Ag23PbHgO32P7(001) surface (P1) was studied in r²SCAN (remark: perhaps lowered by a distortion), where its γ_surf equals 0.5 J/m². Ti7NiO16 (P2/c) was studied in r²SCAN, where its enthalpy of formation equals -3.0 eV atom⁻¹. Nb4CaSr3Si2O14 (P2_1) was studied in SCAN, where its enthalpy of formation equals -3.0 eV atom⁻¹. Within r²SCAN, SmBO3 (C2/c) (remark: 4f moments left out) is found to have a net magnetization of 0.0 μB/atom. Ir3MgO6 (P2_1) was studied in r²SCAN, where its enthalpy of formation equals -1.1 eV atom⁻¹. trirutile VTa2O6 was studied in r2SCANh, where its net magnetization equals 0.0 μB/atom. Within r²SCAN, CrCa2N3 (C2/c) is found to have a maximum local moment m_max of 0.58 μ_B, a magnetization of 0.00 T and an energy by which FM order is favored over the best competing order of -6 meV per magnetic atom. CdZn7P16 (C2) was studied in r²SCAN, where its ρ equals 3.67 g/cm3, its energy above the convex hull of competing phases equals 4 meV per atom and its crystal binding energy relative to isolated atoms equals 3.04 eV atom⁻¹. Within r²SCAN, SnPd5Mn2 (Pbam) is found to have a ρ of 10.14 g/cm3, an energy above the convex hull of competing phases of 3 meV per atom, a crystal binding energy relative to isolated atoms of 4.30 eV atom⁻¹ and a DOS at EF of 0.20 per eV per atom. K3NaC24 (Pmm2) was studied in r²SCAN, where its ρ equals 2.15 g/cm3, its energy above the convex hull of competing phases equals 24 meV per atom, its crystal binding energy relative to isolated atoms equals 6.68 eV atom⁻¹ and its DOS at EF equals 0.24 per eV per atom. Within RPBE, Mo3TlSe3(10-10) surface (P6_3/m) (remark: relaxed again to a volume 11% larger than its try's) is found to have an energy of hydrogen adsorption with the revised Perdew–Burke–Ernzerhof (RPBE) functional of 0.68 eV, an OH adsorption energy (RPBE) of -0.02 eV and a H adsorption energy minus OH adsorption energy (RPBE) of 0.70 eV. The (10-12) surface of AlMo3Si2ON8H3 (P3m1) was studied in r2SCAN+D4 (remark: may be polar), where its γ_surf equals 3.3 J/m². Within HSE, MgIn2TiB4O12 (P-1) is found to have a V/N of 10 A^3/atom. Within r²SCAN, Sn2CoCe(100) surface (P2_1/m) (remark: on (100), N next to Ce, H to Ce and Sn) is found to have a r²SCAN barrier height Eb for dissociative chemisorption of gaseous NH3 of 0.03 eV, a ΔE‡_diss(NH3*, r²SCAN) of 0.90 eV, a NH3 dissociation TS energy (r2SCAN) of 0.03 eV and an adsorption energy ΔE_ads of NH3 dissociated into neighboring fragments, calculated with r2SCAN of -0.83 eV. Within r²SCAN, CuCoLa2Ge2N2(111) surface (P-4m2) is found to have a r2SCAN-calculated energy of nondissociative adsorption of NH3 of -0.82 eV. Within r2SCAN+rVV10, Cu2CdSiS4 (P21/m) is found to have a surface energy for the energetically favored orientation and termination of 0.29 J/m². Within r2SCAN+rVV10, KMg2Be5P5 (P63/mmc) is found to have a net magnetization of 0.0 μB/atom. Within HSE, Al2MgSe4 (Pc) is found to have a calculated band gap of 3.8 eV. Within r²SCAN, ZnNi2Fe (Pmma) is found to have a maximum local moment m_max of 3.14 μ_B, a magnetization of 1.04 T, a Fermi-level spin polarization magnitude of 36 % and an energy by which FM order is favored over the best competing order of 12 meV per magnetic atom. Within r2SCAN+U, Ba2NiPtO6 (P31m) (no spin) is found to have a ρ of 7.19 g/cm3. Within r²SCAN, Pb3AgBa3 (C2/m) is found to have a shear modulus of 17 GPa and an E of 41 GPa. Within GGA-PBEsol, Ti3C(01-18) surface (R-3m) is found to have a γ_surf of 2.3 J/m². Sc8Pb2N7 (P6_3/mmc) was studied in r2SCAN+rVV10, where its net magnetization equals 0.0 μB/atom. Within r2SCAN+rVV10, GdBi15Te15Se16S (P1) is found to have an incompressibility of 31 GPa. MoCuS3(010) surface (Pmc2_1) was studied in r²SCAN, where its valence band maximum below the vacuum level equals 5.8 eV. Within PBE0, CuSr6Ba23O30 (P1) is found to have a calculated band gap of 3.5 eV. Within r²SCAN, GeSi35C36 (P3m1) is found to have a V/N of 10 A^3/atom. Within r2SCAN+rVV10, Zn2Rb2SbAs (Pmmn) is found to have a net magnetization of 0.0 μB/atom. Zn3Hf3N(111) surface (Fd-3m) was studied in r²SCAN, where its γ_surf equals 1.9 J/m². Ni4TlPb4Bi8 (P21) was studied in r²SCAN, where its calculated band gap equals 0.0 eV. Within r²SCAN, ScTi4C5 (I4/m) is found to have a V/N of 11 A^3/atom. Within r²SCAN, Y5O4 (P6_3/mmc) is found to have an enthalpy of formation of -2.8 eV atom⁻¹.